Simulation summary

crystal	symmetry	theory	result	observed
GdB₃O₆ (gadolinium metaborate)	R3̄c, no. 167	r2SCAN meta-GGA	magnetic moment 0.00 μB per atom	-
MnGaO₃	Pmma, no. 51	r2SCAN meta-GGA	modulus of rigidity (G) 60 GPa; modulus of elasticity 153 GPa	-
LiGeTe₂	R3̄m, no. 166	r²SCAN+rVV10	density 5.66 g/cm3; decomposition energy ΔEd (compound minus competing phases) 78 meV atom⁻¹; crystal binding energy relative to isolated atoms 3.08 eV/atom; density of states at the Fermi level 0.29 per eV per atom	LiGeTe2 (triclinic): density 4.9 g/cm³ (X-ray density)
AlAsO₄ (aluminum arsenate)	I4̄, no. 82	HSE06 hybrid DFT	calculated direct gap Eg^dir 6.61 eV; bandgap calculated with spin–orbit coupling (SOC) 6.61 eV	-